Calculated properties

r2SCAN run on OsTlO3 in R-3, #148, (11-20) surface plane, 10.7 Å film finished: EA = 4.17 eV
r2SCAN+SOC run on LaYS3 in P21/m, #11, (010) surface plane, 11.9 Å film finished: EA = 3.68 eV
r2SCAN run on Cs3TaO4 in I-42m, (100) surface, 12.2 Å film finished: EA = 1.10 eV
HSE03 run on Mg2CdZn2Te5 in I-4m2, (100) surface, 8.9 Å film finished: EA = 3.34 eV
PBEsol run on SrRuNiO6 in P312, #149, (11-20) surface plane, 7.5 Å film finished: EA = 5.98 eV
r2SCAN run on Ca2MgO3 in Immm, #71, (001) surface plane, 14.6 Å film finished: EA = 0.98 eV
r2SCAN run on ZnPo in F-43m, (110) surface, 6.7 Å film finished: EA = 3.56 eV
LDA run on SbAt3 in R-3, #148, isolated sheet, 3 layers finished: EA = 4.25 eV
LDA run on ordered AlP0.4Sb0.6 in Imm2, #44, (100) surface plane, 6.2 Å film finished: EA = 5.00 eV
HSEsol run on Ag2HgSiS3Te in Cm, #8, (010) surface plane, 7.9 Å film finished: EA = 4.15 eV
r2SCAN run on LiInSi2O6 in C2/c, #15, (001) surface plane, 10.1 Å film finished: EA = 3.95 eV
PBEsol run on ordered In0.2Ga0.8Sb in I-4, #82, (100) surface plane, 19.6 Å film finished: EA = 4.10 eV
LDA run on CsAgBr2, (100) slab, about 10 Å thick, with Au for the outermost Ag finished: EA = 3.64 eV
r2SCAN run on AcSCl in F-43m, (110) surface, 17.2 Å film finished: EA = 1.56 eV
WC run on SiC, phosphorus replacing silicon in a sheet, 6.25% P finished: EA = 2.90 eV
HISS run on Fe2HfF8 in I-42m, (110) surface, 7.0 Å film finished: EA = 3.04 eV
HSE12 run on Ga2AlAsSe3 in Cm, #8, (010) surface plane, 5.8 Å film (remark: doubtful: the cell's symmetry or starting geometry may have kept it from a lower structure) finished: EA = 4.13 eV
PBEsol run on GeO, aluminum replacing germanium in a sheet, 25% Al (remark: doubtful) finished: EA = 3.34 eV
r2SCAN run on ordered W0.5Mo0.5S1.5Te0.5 in Cm, #8, isolated sheet, 1 layer (remark: doubtful) finished: EA = 4.57 eV
rev-vdW-DF2 run on ordered GeSe0.5Te0.5 in P21/m, #11, isolated sheet, 1 layer finished: EA = 3.88 eV
PBEsol run on Ca2CdSbBi in Cmc21, #36, (100) surface plane, 7.0 Å film finished: EA = 3.86 eV
PBEsol run on PbSnO3 in C2/m, #12, (100) surface plane, 12.6 Å film finished: EA = 4.40 eV
mBEEF run on ordered Cd0.25Hg0.25Zn0.5Te in Cm, #8, (010) surface plane, 11.1 Å film finished: EA = 4.05 eV
SOGGA run on ordered Mg0.5Cd0.25Hg0.25Te in P3m1, #156, (11-20) surface plane, 6.9 Å film finished: EA = 3.62 eV
r2SCAN run on KMnSbI6 in P312, #149, (11-20) surface plane, 11.3 Å film finished: EA = 4.09 eV
HSE06 run on ordered Cd0.8Hg0.2S0.8Se0.2 in R3m, #160, (11-20) surface plane, 8.3 Å film finished: EA = 4.13 eV
r2SCAN run on MgPbSe2 in R3m, #160, (11-20) surface plane, 10.0 Å film finished: EA = 3.00 eV
BEEF-vdW run on In3Ga3SSe5, isolated sheet finished: EA = 4.52 eV
r2SCAN run on Ba2Sn3O8 in C2/m, #12, (110) surface plane, 11.4 Å film finished: EA = 2.54 eV
HSE06 run on Cs2SnCl6 in P-3m1, #164, (10-10) surface plane, 12.5 Å film finished: EA = 3.00 eV
LDA run on post-perovskite CaSnO3, (110) surface plane, 6.0 Å film finished: EA = 3.73 eV
r2SCAN+rVV10 run on Pb4SSe2Te in P4/mmm, (110) surface, 12.3 Å film finished: EA = 3.43 eV